First-principles data

compound, space group, theory, compression modulus [GPa]
CoIrLaO6, #149, MACE-MPA-0 (machine-learned potential), 117